[HISS] VNbO4 (C2/m), (001) surface, 18.7 Å film (remark: doubtful: this k-mesh is coarse for a metal): conduction band minimum below the vacuum level = 2.9 eV
[SOGGA11] RuAl6 intermetallic (Cmcm), Cr_Ru, site fraction 1/4 (remark: doubtful: it includes the strain energy of another functional's geometry): ΔE_sub = 1.5 eV
[GGA-PBEsol] VRu3 intermetallic, film, in (111) orientation,, ~9 Å thick: E_vac − E_F = 4.9 eV
[vdW-DF2] Ca4PdIn intermetallic (C2/c), (010) surface, 13.8 Å thick layer: D(E) averaged from about 0.2 eV below to about 0.2 eV above E_F = 0.720 states/eV per atom
[GGA-PBEsol] Ta2CrFeRu2 intermetallic (C2/m): density = 13.23 g/cm3, average nearest-neighbor distance = 2.541 Å, length of lattice vector a = 8.281 Å, length of lattice vector b = 5.104 Å, lattice parameter c = 4.805 Å, cell angle beta (conventional cell) = 123.9 degrees
[SevenNet-l3i5 (machine-learned potential)] KInO2 (potassium indium oxide) (R-3m), Zn_In, site fraction 1/7: ΔE_sub = 1.7 eV
[r²SCAN] Sc2Al3Ge2 (scandium aluminum germanide), film, in (100) orientation,, ca. 10 Å thick, in the ordered crystal's own setting, outermost Al sites occupied by In: E_vac − E_F = 4.1 eV
[r2SCAN+SOC] Rb2TeCl4Br2 (I4/mmm): volume = 32 Å3/atom